LiNbNi2Sb2 (I-42d) was studied in DFT-r2SCAN, where its heat of formation equals -0.53 eV per atom.